Task: estimate the PBE+D3(BJ) result for Hf1 S1 Se1 (P3m1, no. 156) (-1.5% equibiaxial strain in (0001)).
Answer: strain perpendicular to the (0001) plane 0.563 %

Task: estimate the DFT (PBEsol) result for N1 Ti1 V1 Zr1 (P-6m2, no. 187) (-1% equibiaxial strain in (0001)).
Answer: strain perpendicular to the (0001) plane 0.644 %